Computed values

| crystal | symmetry | system | method | remark | surface energy [J/m²] |
|---|---|---|---|---|---|
| YZrAs (100) surface | No. 129 | 8.1 Å thick | PET-OMAD-S (machine-learned potential) | - | 1.41 |
| BaPd2GaSb | P4/nmm | (100) surface, 6.9 Å film | PET-OMAD-S (machine-learned potential) | - | 0.73 |
| CoNi5 (010) surface | No. 65 | 10.4 Å thick | PBEsol | - | 2.60 |
| Ti2NbRu3 (101) surface | No. 123 | 8.7 Å thick | r2SCAN+SOC | doubtful: it includes the strain energy of another functional's geometry | 2.86 |
| YCuSTe | P21/c | (010) surface, 11.0 Å film | r2SCAN+rVV10 | - | 1.02 |
| ZnSeF (100) surface | No. 5 | 10.2 Å thick | HSE06 | - | 0.31 |
| SrPdSb (11-20) surface | No. 194 | 9.0 Å thick | BEEF-vdW | doubtful: it includes the strain energy of another functional's geometry | 0.80 |
| NaNiO2 (100) surface | No. 59 | 8.4 Å thick | PET-OMat-S (machine-learned potential) | - | 1.57 |